Computed values

Ti2CSn (space group #166) by PBEsol => formation energy -0.8 eV/atom